DFT results

Compound  Case  Method  Remark  Result
a-CaSiO3–4H-SiC interface  -  r2SCAN with hybrid band edges  a learned potential made the glass  hole barrier 2.576 eV
Ti5Si3 on AlN(10-10)  -  DFT (r2SCAN)  -  interface energy 2.02 J/m²
Bi(0001)/wurtzite-structured BeO(11−20) interface  -  r2SCAN+rVV10 with HSE06 band edges  -  electron barrier 4.95 eV
Fm-3m Al(110) on P-6m2 InSe(0001)  -  r2SCAN+rVV10 with HSE06 band edges  this method failed a lab check: a barrier's change between two metals on one substrate  electron barrier -0.26 eV; hole barrier 1.36 eV
NiAl/3C-SiC(110) interface  -  DFT (r2SCAN)  -  interface energy 2.64 J/m²
film of cubic CuI(100) on cubic CdSe(100), lattice match 3  -  r2SCAN+rVV10  -  work of separation 1.24 J/m²; shortest distance across 2.36 Å; interface dipole -0.03 eV
HfRh/diamond(110) interface  -  DFT (r2SCAN)  -  interface energy 2.94 J/m²
Sb in place of Si at the interface of NiSi2(111) on Si(111), type B  1.95×10¹⁴ per cm²  DFT (r2SCAN)  a nearly equal site gives another shift; a lone dopant may differ; an idealized interface; this method failed its lab check  energy relative to the main interface site (in place of Si, in the interior of Si) 0.64 eV; energy relative to the main interface site (in place of Si, in the sixth atomic layer of Si) 0.53 eV; energy relative to the main interface site (in place of Si, in the third atomic layer of Si) 0.31 eV; energy relative to the main interface site (in place of Si, in the second atomic layer of Si) 0.14 eV; energy relative to the main interface site (in place of Si, in the first atomic layer of Si) 0.07 eV; energy relative to the main interface site (in place of Si, in the first atomic layer of NiSi2) 0.00 eV